Calculated properties

Formula  Symmetry  Case  Method  Remark  Result
orthorhombic yttrium orthoborate  Cmcm  -  r2SCAN  -  thermal expansion at 300 K (a) 8.8 ppm/K; thermal expansion at 300 K (b) 7.9 ppm/K; thermal expansion at 300 K (c) 3.4 ppm/K
tetragonal tricopper silicide  I4/mmm  -  r2SCAN  -  percent change of axes for 1 percent of volume (a) 0.34; percent change of axes for 1 percent of volume (c) 0.32
SrMgZnF6  P-31c  holes  HSE06 + SOC  The holes are so heavy that they may hop rather than move in bands, which the calculation assumes  highest power factor over relaxation time (300 K) 8.2 ×10¹⁰ W/(m K² s); highest power factor over relaxation time (600 K) 7.9 ×10¹⁰ W/(m K² s); highest power factor over relaxation time (900 K) 6.8 ×10¹⁰ W/(m K² s)
GaAlSb2  I-42d  -  r²SCAN+rVV10  -  mean on site force constant (Ga) 128 N/m; mean on site force constant (Al) 135 N/m; mean on site force constant (Sb) 151 N/m
rhombohedral lead(II) titanate  R-3  temp. 300 K  r²SCAN+rVV10  -  lattice thermal conductivity within one 100 nm grain (a) 4.5 W/(m K); lattice thermal conductivity within one 100 nm grain (b) 4.5 W/(m K); lattice thermal conductivity within one 100 nm grain (c) 1.0 W/(m K)
GaCrSe3  Pnma  -  r2SCAN  -  mean phonon frequency (Ga) 180 cm-1; mean phonon frequency (Cr) 219 cm-1; mean phonon frequency (Se) 155 cm-1
hexagonal tungsten(IV) selenide  P6_3mc  temp. 600 K  r²SCAN+rVV10  -  lattice thermal conductivity within one 100 nm grain (a) 15 W/(m K); lattice thermal conductivity within one 100 nm grain (b) 15 W/(m K); lattice thermal conductivity within one 100 nm grain (c) 0.37 W/(m K)
orthorhombic BaMgMnTe3  Cmcm  -  r²SCAN+rVV10 and PBEsol+U  -  electronic permittivity 7.97; ionic permittivity 7.35; refractive index 2.82; birefringence 0.137; reflectance below the gap 0.227; electronic polarisability 30.9 Å³ per formula unit